DFT results

r2SCAN on HSE06 geometries run on monoclinic Ga₂O₃, iron dopant on a gallium site next to a sulfur dopant on an oxygen site, charge 0, spin 5/2, on the O site with 3 Ga at a mean 1.91 Å and the Ga site with 6 O at a mean 2.00 Å, about C1 symmetry, nucleus: S with 2 Ga at 2.18 to 2.28 Å and 1 Fe at 2.31 Å, part of the defect, 2.31 Å from the atom with the most spin (remark: the isotropic part lacks core polarization) finished: isotropic ³³S hyperfine constant = 7.91 MHz, b(³³S) [A∥ = a + 2b] = 2.57 MHz